Simulation summary

With DFT-r2SCAN, we obtain for orthorhombic Hf₁₂Re₅Os₄Ag₅ in Cmmm, #65 a formation energy from the elements of -0.42 eV/atom.
Calculations on triclinic Zn₂₃Be₂S₂₄ in P1, #1 with DFT-r2SCAN yield a r2SCAN high-frequency relative permittivity of 5.67.
Calculations on the X1-lutetium monosilicate(100) surface with DFT-r2SCAN yield an ionization potential of 6.11 eV.
Calculations on orthorhombic Sr₂Mn₂O₄Se in Pnma, #62 with DFT-r2SCAN yield a site magnetic moment (max.) of 3.10 Bohr magnetons, a μ0M of 0.00 T and a magnetic energy difference ΔE = E_other − EFM (lowest-energy other order) of -107 meV per magnetic atom.
Calculations on orthorhombic SrCa₂N₂ in Pbcn, #60 with r2SCAN+U yield an incompressibility of 70 GPa.
With DFT-r2SCAN, we obtain for the orthorhombic Al₂CS(100) surface in Pna2₁, #33 an E_surf of 1.52 J/m^2.
Calculations on the orthorhombic perovskite KHgF₃(010) surface with DFT-r2SCAN yield an E_surf of 0.32 J/m^2.
Calculations on tetragonal NaIr₂Si₂ in P4/mbm, #127 with DFT-r2SCAN yield an atomic volume of 14.3 A^3/atom.
With r2SCANh, we obtain for orthorhombic SmTiO₂N in Pmc2₁, #26 an atomic volume of 11.7 A^3/atom.
With DFT-r2SCAN, we obtain for the monoclinic Na₅Ta₁₂N₂₀(001) surface in C2/m, #12 a work function Φ of 2.67 eV.
Calculations on the trigonal LiPtSb₂(0001) surface in P3̄m1, #164 with DFT-r2SCAN yield an E_surf of 0.50 J/m^2.
Calculations on a neutral Se vacancy in Rb3Sc3PoSe5 in Cm (Se-rich) with DFT-r2SCAN yield a formation enthalpy of 4.38 eV.
With DFT-r2SCAN, we obtain for rhombohedral Ca₁₆Y₃₁AlO₆₄ in R3̄m, #166 an atomic volume of 15.6 A^3/atom.
Calculations on the orthorhombic WNiB(001) surface in Pnma, #62 (without spin polarization) with DFT-r2SCAN yield an E_surf of 3.30 J/m^2.
Calculations on RbBa4Nb13O22 in P4/nmm with DFT-r2SCAN yield a density ρ of 6.63 g cm⁻³, a ΔE vs. competing phases of 16 meV per atom, a cohesive energy Ec of 6.57 eV/atom and a density of states at the Fermi level of 0.19 per eV per atom.
Calculations on a neutral copper vacancy (V_Cu) in monoclinic KCu₃WS₄ in P2₁, #4 with DFT-r2SCAN yield a ΔM_tot per vacancy of 0.60 Bohr magnetons.
Calculations on monoclinic Y₃C₅I in C2/m, #12 with rev-vdW-DF2 yield a formation energy from the elements of -0.52 eV/atom.
Calculations on triclinic Zr₂MoO₆ in P1̄, #2 (without spin polarization) with DFT-r2SCAN yield a density ρ of 5.62 g cm⁻³, a cohesive energy Ec of 6.84 eV/atom and a density of states at the Fermi level of 0.065 per eV per atom.
Calculations on orthorhombic Ba₂In₂Se₅ in Pbca, #61 with r2SCAN+rVV10 yield a shear modulus of 17 GPa and a Young's modulus E of 44 GPa.
With DFT-r2SCAN, we obtain for the μ-Ta₇Fe₆(101̄1) surface an E_surf of 2.91 J/m^2.
With DFT-r2SCAN, we obtain for cubic Zr₂Ti₆N₇ in Fm3̄m, #225 a shear modulus of 149 GPa and a Young's modulus E of 370 GPa.
With the study of adsorption in HSE06+D4 (starting from r2SCAN+rVV10's structures), we obtain for the monoclinic LaSbS₃(100) surface in P2₁/c, #14 a H adsorption energy (HSE06+D4) of 0.64 eV.
With DFT-r2SCAN, we obtain for orthorhombic Nb₆CoGa₃ in Amm2, #38 a formation energy from the elements of -0.29 eV/atom.
With DFT-r2SCAN, we obtain for orthorhombic Co₇Zn₄Si in Immm, #71 a density ρ of 8.54 g cm⁻³, a ΔE vs. competing phases of 88 meV per atom, a cohesive energy Ec of 3.67 eV/atom and a density of states at the Fermi level of 0.49 per eV per atom.